DFT results

| Crystal | Theory | Remark | Result |
|---|---|---|---|
| P6/mmm LaZn5(0001) on Fm-3m ZrO2(111) | r2SCAN+rVV10 | - | shortest distance across 2.35 Å; interface dipole 0.39 eV |
| Fm-3m PbTe(100) on P42/mnm GeO2(100) | r2SCAN+rVV10 with HSE06 band edges | - | valence offset (film less substrate) 4.06 eV |
| interface between crystalline MoTi and a-HfSiO₄, interfacial oxygen 2 nm⁻² | DFT (r2SCAN) | a learned potential made the glass; this method failed its lab check | effective work function 4.086 eV |
| cubic LaB₆ (111)/monoclinic CaGa₄O₇ (110) stack | r2SCAN+rVV10 with HSE06 band edges | this method failed a lab check: a barrier's change between two metals on one substrate | electron barrier 0.77 eV; hole barrier 3.71 eV |
| monolayer HfS2 on Rh(110) | r2SCAN+rVV10 with HSE06 band edges | the sheet didn't stay whole; this method failed a lab check: a barrier's change between two contacts, against spectra | electron barrier 0.588 eV; hole barrier 1.465 eV |
| interface between crystalline Rh₃Pt and a-HfO₂, interfacial oxygen 7 nm⁻² | DFT (r2SCAN) | a learned potential made the glass; this method failed its lab check | effective work function 6.063 eV |
| tetragonal ZnSiAs₂ (110) with a hexagonal Re (10-11) overlayer | r2SCAN+rVV10 | this method failed a lab check: work of separation | work of separation 3.63 J/m² |
| P63/mmc SrAgP(0001) on I41/a CaMoO4(112) | r2SCAN+rVV10 with HSE06 band edges | - | valence offset (film less substrate) 4.61 eV; conduction offset (film less substrate) 0.74 eV |
| Pt₂Si/O-terminated diamond (110) interface | DFT (r2SCAN) | - | interface energy 0.75 J/m² |
| CoAl (110)/TiO₂ (001) (anatase type) stack | r2SCAN+rVV10 | - | spacing 1.35 Å |
| interface between crystalline AgMo and a-HfO₂, interfacial oxygen 4.5 nm⁻² | DFT (r2SCAN) | a learned potential made the glass | work function of the parted electrode 4.889 eV; unrelaxed work of separation 2.031 J/m² |
| Cmcm TiSi2(010) on Fm-3m HoAs(100) | r2SCAN+rVV10 | - | work of separation 1.72 J/m²; shortest distance across 2.55 Å; contact potential -0.35 eV |